Simulation summary

Sr4CuAuBi2 [No. 123] by PBEsol+D3(BJ) -> heat of formation -0.67 eV per atom